Simulation summary

* AlPdO2 (R-3m): PBEsol+DMFT largest local d moment surviving at long times in the paramagnet 0.064 μB, max. d-shell μ_inst 0.878 μB, quasiparticle mass renormalization 1.231
* Al2VZr (I4/mmm): DFT (PBEsol) heat of formation -0.27 eV atom⁻¹